Computed values

DFT (PBEsol) gives the ruthenium-containing Σ = 7 (321)[-111] symmetrical tilt boundary in face-centred cubic Cu (1.05 solute atoms/nm²) (remark: the same calculation in r2SCAN missed its lab check) a min. E_seg, E(most stable segregation site) − E(most stable site in bulk Cu) of -0.14 eV.